The neutral O self-interstitial (Oᵢ) in ZnO (space group #216) (32-atom simulation cell, Zn-rich chemical potentials) was studied in PET-OMat-S (machine-learned potential), where its defect formation enthalpy ΔH_f equals 4.8 eV.
The (001) surface of MoPt₂ (space group #71) (12.5-Å-thick slab) was studied in PBE, where its calculated band gap equals 0.0 eV.
TiTaRu₄Al₂ (space group #123) was studied in PBEsol (remark: doubtful), where its density of electronic states g(E) within roughly 0.4 eV on either side of the Fermi level equals 0.463 states/eV per atom.
Within AM05, the (111) surface of VZn₃ (space group #221) (8.7-Å-thick slab) is found to have a surface energy σ of 2.4 J/m2.
Within PET-OMAD-S (machine-learned potential), the (001) surface of rock-salt MgS (13.1-Å-thick slab) is found to have a surface energy σ of 0.5 J/m2.
Within revPBE+D3(BJ), Li₂SnN₂ (space group #164) is found to have a calculated band gap of 2.1 eV.
Within PBE, a (110)-oriented slab of ScSe (~12 Å thick) is found to have an a of 3.867 Å, a cell parameter along the b axis of 5.469 Å, a mean nearest-neighbor separation of 2.670 Å and an out-of-plane distance between the outermost atoms of 9.981 Å.
TaSTe (space group #119) was studied in AM05 (remark: doubtful), where its density of electronic states g(E) within roughly 0.4 eV on either side of the Fermi level equals 0.623 states/eV per atom.